At the PET-OMat-S (machine-learned potential) level, CaZrB4 (P6/mmm) shows a lowest zone-center optical phonon frequency (negative if imaginary) of 183.3 cm⁻¹.

According to PET-OMAD-S+D3(BJ) (machine-learned potential), tetradymite-type Sb2SeTe2 (+2.25% [1-100]/[0001] shear strain) has a lowest zone-center optical phonon frequency (negative if imaginary) of 49.26 cm⁻¹.

At the DFT (PBEsol) level, tetragonal Ba2Zn2As2O (I4/mmm, No. 139) shows a lowest zone-center optical phonon frequency (negative if imaginary) of 31.52 cm⁻¹.

At the rVV10 level, beta-GaS (P63/mmc) shows a lowest zone-center optical phonon frequency (negative if imaginary) of 24.03 cm⁻¹.

At the SevenNet-0 (machine-learned potential) level, rhombohedral Mg2NiCu3 (R-3m, No. 166) shows a lowest zone-center optical phonon frequency (negative if imaginary) of 84.70 cm⁻¹.

At the vdW-DF-cx level, SnSe2 (R-3m) (at 4.5 GPa) shows a lowest zone-center optical phonon frequency (negative if imaginary) of 117.3 cm⁻¹.

According to SevenNet-0 (machine-learned potential), trigonal ZnTiTeO6 (P312, No. 149) has a lowest zone-center optical phonon frequency (negative if imaginary) of 63.37 cm⁻¹.

At the HSE06 hybrid DFT level, Sr2NH (P-3m1) (on the lattice of Ba2NH) shows a lowest zone-center optical phonon frequency (negative if imaginary) of -161.9 cm⁻¹.

According to HSE06 hybrid DFT, orthorhombic ordered Mn2Ga0.5Al0.5 (Cmmm, No. 65) has a lowest zone-center optical phonon frequency (negative if imaginary) of -455.4 cm⁻¹.

According to DFT (PBEsol), tetragonal Au3Zn2 (I4/mmm, No. 139) has a lowest zone-center optical phonon frequency (negative if imaginary) of 53.89 cm⁻¹.

According to DFT (PBEsol), trigonal Li2RhO2F (P-3m1, No. 164) has a lowest zone-center optical phonon frequency (negative if imaginary) of 111.5 cm⁻¹, an average ε∞ of 5.253, a directionally averaged long-wavelength refractive index of 2.292 and a ne − no of -0.766.

At the r2SCAN meta-GGA level, orthorhombic Ba2Cd3AgGe4 (C222, No. 21) shows a lowest zone-center optical phonon frequency (negative if imaginary) of 37.25 cm⁻¹.

At the HSE06 hybrid DFT level, tetragonal SrLu2S2H4 (I4/mmm, No. 139) (under uniaxial strain of +1% in the [100] direction, other dimensions fixed) shows a lowest zone-center optical phonon frequency (negative if imaginary) of 68.76 cm⁻¹.

According to DFT-LDA, trigonal Zr2O (P-3m1, No. 164) has a lowest zone-center optical phonon frequency (negative if imaginary) of 110.8 cm⁻¹.

According to rVV10, trigonal TiMo2S5Se (P3m1, No. 156) has a lowest zone-center optical phonon frequency (negative if imaginary) of 24.07 cm⁻¹.

According to rev-vdW-DF2, rhombohedral Li4SrSb2 (R-3m, No. 166) has a lowest zone-center optical phonon frequency (negative if imaginary) of 65.18 cm⁻¹.